Computed values

Compound; Symmetry; Functional; Remark; Formation energy [eV/atom]
MoGeSi; C2/m; HSE06; doubtful: it includes the strain energy of another functional's geometry; -0.3
Ni₂LaGe; R-3m; PET-OMat-S (machine-learned potential); -; -0.6
Ir₂Si₃Ge; Pm; r²SCAN; -; -0.4
VMoPd; P4/nmm; rMS-RPBEl; -; -0.2
BeMgGe₂P₄; I-4; PBEsol+D3; -; -0.3
CsRbCaH4; I4mm; RPA@r2SCAN; doubtful: it includes the strain energy of another functional's geometry; -0.4
GaPtRh₂; P4/mmm; N12; -; -0.4
Cu₅CaSi; P4/mmm; HSE06; doubtful: it includes the strain energy of another functional's geometry; 0.1
ZnMg₃Hg₃Se₇; R3; HSE06; -; -0.9
Zn₂Cd₂STe₂Se; Pm; HSE06; -; -0.7
TlGa3Al2P6; P3m1; vdW-DF-cx; doubtful: it includes the strain energy of another functional's geometry; -0.3
Ta₂S₅; C2/c; SevenNet-l3i5+D3(BJ) (machine-learned potential); -; -0.9